Formula & Method & Hirshfeld atomic charge on vanadium in reactant 1 [e] & r(H-Cl) for the reacting bond of reactant 2 [Å] & Mayer bond order of the second reactant's reacting hydrogen–chlorine bond \\
\hline
vapor-phase HCl addition to VOCl3 producing V(OH)Cl4 & ωB97X-D3(BJ) & 0.45 & 1.28 & 0.99 \\